We ran r²SCAN on Ag3SI (R3) and found that its electronic permittivity is 7.38, its lowest optical vibration at Γ is 34 cm⁻¹, its highest vibration at Γ, with the longitudinal shift is 262 cm⁻¹ and its mean frequency of the polar vibrations is 61 cm⁻¹.
When monoclinic BaBeSiO4 (Cm, No. 8) is calculated with r²SCAN, the electronic permittivity is 2.82, the lowest optical vibration at Γ is 59 cm⁻¹, the highest vibration at Γ, with the longitudinal shift is 1064 cm⁻¹ and the mean frequency of the polar vibrations is 127 cm⁻¹.
We ran r²SCAN on Pb2MgTeO6 (R-3) and found that its electronic permittivity is 5.07, its lowest optical vibration is -28 cm⁻¹ and its highest vibration at Γ, with the longitudinal shift is 746 cm⁻¹.
When hexagonal Ba3Hf3O6(BO3)2 (P-62m, No. 189) is calculated with r²SCAN, the electronic permittivity is 3.65, the lowest optical vibration at Γ is 60 cm⁻¹, the highest vibration at Γ, with the longitudinal shift is 1374 cm⁻¹ and the mean frequency of the polar vibrations is 136 cm⁻¹.
When rhombohedral TlMg2SbTe4 (R-3m, No. 166) is calculated with r²SCAN, the electronic permittivity is 15.52.
When alpha-B6O is calculated with r²SCAN, the electronic permittivity is 5.59, the lowest optical vibration is 383 cm⁻¹, the highest vibration at Γ, with the longitudinal shift is 1152 cm⁻¹ and the width of negative permittivity between 770 and 1250 cm⁻¹ is 1 cm⁻¹.
We ran HSE06 on PbSb2O6-type CaSb2O6 (P-31m) and found that its electronic permittivity is 3.21, its lowest optical vibration at Γ is 146 cm⁻¹ and its highest vibration at Γ, with the longitudinal shift is 724 cm⁻¹.
When Na2Nb2(P2O7)3 (P63/m) is calculated with r²SCAN, the electronic permittivity is 2.85, the lowest optical vibration at Γ is 65 cm⁻¹ and the highest vibration at Γ, with the longitudinal shift is 1331 cm⁻¹.
We ran r²SCAN on monoclinic Te7O12F4 (C2, No. 5) and found that its electronic permittivity is 4.22.
When rhombohedral PbSb2Te4 (R-3m, No. 166) is calculated with r²SCAN, the electronic permittivity is 31.59.
We ran PBEsol on α-NaN3 and found that its electronic permittivity is 2.37, its lowest optical vibration at Γ is 119 cm⁻¹, its highest vibration at Γ, with the longitudinal shift is 2249 cm⁻¹ and its polar coupling factor 1/ε∞ − 1/ε0 is 0.224. In experiments on NaN3 (R-3m), the electronic permittivity is 2.2.
We ran r²SCAN on hexagonal Sc2(CN2)3 (P63/mcm, No. 193) and found that its electronic permittivity is 4.19, its lowest optical vibration at Γ is 35 cm⁻¹ and its highest vibration at Γ, with the longitudinal shift is 2274 cm⁻¹.